{"formula": "tetragonal Sn₅La₈P", "sg": "I4̄, #82", "case": "V_La× (9-fold site), 28-atom cell", "xc": "r2SCAN", "D(E) averaged from about 0.4 eV below to about 0.4 eV above EF [states/eV per atom]": 0.537}
{"formula": "tetragonal InVHf₂", "sg": "P4/mmm, #123", "xc": "r2SCAN", "D(E) averaged from about 0.4 eV below to about 0.4 eV above EF [states/eV per atom]": 1.038}
{"formula": "wurtzite CdS", "sg": "P6₃mc, #186", "case": "W_Cd, 1 in 18", "xc": "r2SCAN", "a [Å]": 4.152, "unit cell dimension c [Å]": 6.765, "mean distance between the dopant and its 4 nearest neighbours [Å]": 2.337, "change in cell volume per atom [%]": -0.585}
{"formula": "orthorhombic Ti₄Zr₃As₄", "sg": "Immm, #71", "xc": "r2SCAN", "a [Å]": 3.601, "b-axis lattice constant [Å]": 7.704, "unit cell dimension c [Å]": 14.12}
{"formula": "tetragonal BiAu₃Mg₂ (110) surface", "sg": "P4/mmm, #123", "case": "7.1 Å film", "xc": "r2SCAN", "average distance from each atom to its closest neighbor [Å]": 2.817, "film thickness measured between the outermost atomic centers [Å]": 5.027, "shortest interatomic distance d_min [Å]": 2.703}
{"formula": "LiBi", "sg": "P4/mmm", "case": "(110) surface, 21.3 Å film", "xc": "r²SCAN+SOC", "D(E) averaged from about 0.2 eV below to about 0.2 eV above EF [states/eV per atom]": 0.253}
{"formula": "tetragonal InZnZr₂ (110) surface", "sg": "P4/mmm, #123", "case": "6.4 Å film", "xc": "LDA", "workfunction [eV]": 3.44}
{"formula": "monoclinic InTa₄ (100) surface", "sg": "C2/m, #12", "case": "6.8 Å film", "xc": "HSE06", "remark": "doubtful: it includes the strain energy of another functional's geometry", "surface energy σ [J/m^2]": 3.72}
{"formula": "tetragonal Sn₄IrRh₃Ba₂", "sg": "P4̄m2, #115", "xc": "r²SCAN+rVV10+SOC", "D(E) averaged from about 0.4 eV below to about 0.4 eV above EF [states/eV per atom]": 0.590}
{"formula": "monoclinic KN₂O₂SF₅", "sg": "P2₁/m, #11", "case": "Cl_O (2-fold site), 1 in 8", "xc": "r²SCAN+D3(BJ)", "total magnetization of the cell [μB]": 1, "maximum site-projected spin moment [μB]": 0.298}
{"formula": "Nb3ReSe8", "sg": "Cm", "xc": "HSEsol", "maximum site-projected spin moment [μB]": 0.619}
{"formula": "cubic MoV (110) surface", "sg": "Pm3̄m, #221", "case": "12.9 Å film", "xc": "LDA", "remark": "doubtful: it includes the strain energy of another functional's geometry", "surface energy σ [J/m^2]": 3.24}
{"formula": "tetragonal InRu₄Sc₅", "sg": "P4/mmm, #123", "xc": "r²SCAN+D3(BJ)-ATM", "D(E) averaged from about 0.2 eV below to about 0.2 eV above EF [states/eV per atom]": 0.539}
{"formula": "tetragonal AlGaCu (100) surface", "sg": "P4/nmm, #129", "case": "22.4 Å film", "xc": "HSE06", "remark": "doubtful: it includes the strain energy of another functional's geometry", "surface energy σ [J/m^2]": 1.21}
{"formula": "monoclinic Ag₂Rb₂GeS₄", "sg": "C2/c, #15", "case": "As_S (site 2 of 2), 1 in 16", "xc": "PBEsol", "total magnetization of the cell [μB]": 1, "maximum site-projected spin moment [μB]": 0.261}
{"formula": "tetragonal SnPtRhSc", "sg": "I4̄m2, #119", "case": "Fe_Rh, 1 in 8", "xc": "HISS", "D(E) averaged from about 0.4 eV below to about 0.4 eV above EF [states/eV per atom]": 0.215}
{"formula": "tetragonal Cr₂LaP₂ (101) surface", "sg": "I4/mmm, #139", "case": "7.1 Å film", "xc": "r²SCAN+SOC", "remark": "doubtful", "workfunction [eV]": 4.21}
{"formula": "orthorhombic MgCaBa₃ (001) surface", "sg": "Cmcm, #63", "case": "9.3 Å film", "xc": "HISS", "D(E) averaged from about 0.2 eV below to about 0.2 eV above EF [states/eV per atom]": 1.201}
{"formula": "Pd2AgZn6", "sg": "P-62m", "case": "(10-10) surface, 12.8 Å film", "xc": "HSE06", "remark": "doubtful: it includes the strain energy of another functional's geometry", "surface energy σ [J/m^2]": 1.16}
{"formula": "Ni5O8", "sg": "R-3m", "case": "neutral O interstitial, 26-atom cell", "xc": "r2SCAN", "maximum change in position of a host atom [Å]": 0.189}
{"formula": "trigonal Ta₂C", "sg": "P3̄1m, #162", "xc": "SG4", "D(E) averaged from about 0.2 eV below to about 0.2 eV above EF [states/eV per atom]": 0.357}
{"formula": "tetragonal TlCd₂AgS₄", "sg": "I4̄2m, #121", "xc": "HSE06", "ΔEf [eV atom⁻¹]": -0.47}
{"formula": "Bi₄Sb₂SeTe₈", "case": "Cd_Sb in a sheet, 1 in 4", "xc": "PBEsol", "calculated maximum gap around the Fermi energy [eV]": 0.705, "calculated ε(lowest unoccupied) − ε(highest occupied) [eV]": 0.000}
{"formula": "rhombohedral Tl₂YNaCl₆", "sg": "R3̄, #148", "xc": "SOGGA", "remark": "doubtful: it includes the strain energy of another functional's geometry", "ΔEf [eV atom⁻¹]": -1.66}
{"formula": "hP12-WB2", "sg": "P63/mmc", "case": "Au substituting for W, 6.25% Au", "xc": "HISS", "D(E) averaged from about 0.4 eV below to about 0.4 eV above EF [states/eV per atom]": 0.197}
{"formula": "orthorhombic SnZnSc (100) surface", "sg": "Pnma, #62", "case": "13.3 Å film", "xc": "r2SCAN", "D(E) averaged from about 0.2 eV below to about 0.2 eV above EF [states/eV per atom]": 0.504}
{"formula": "monoclinic CrAgO₃F", "sg": "C2/m, #12", "xc": "rVV10", "lowest zone-center optical phonon frequency (negative if imaginary) [cm⁻¹]": 44.62}
{"formula": "tetragonal Sn₂Mg₆Sr", "sg": "P4/mmm, #123", "case": "V_Sr×, 36-atom cell, from the pure elements", "xc": "PET-OMat-S (machine-learned potential)", "defect formation enthalpy ΔHf [eV]": 2.47}
{"formula": "orthorhombic Se (010) surface", "sg": "Cmcm, #63", "case": "7.8 Å film", "xc": "HSEsol", "calculated band gap [eV]": 0.00, "expt.": "bulk Se (hexagonal (grey, metallic), P3121): band gap 1.79 eV (300 K)"}
{"formula": "triclinic PtPd₃Y₆La₄", "sg": "P1, #1", "xc": "PET-OMat-S (machine-learned potential)", "ΔEf [eV atom⁻¹]": -0.58}
{"formula": "Ga2TeS", "sg": "P-3m1", "case": "sheet, 1 layer", "xc": "r²SCAN+D3(BJ)", "conduction-band effective mass [m0]": 0.22}
{"formula": "rhombohedral Ir₃Hf₂Y₂ (101̄1) surface", "sg": "R3̄m, #166", "case": "3.9 Å film", "xc": "HSE06", "calculated band gap [eV]": 0.00}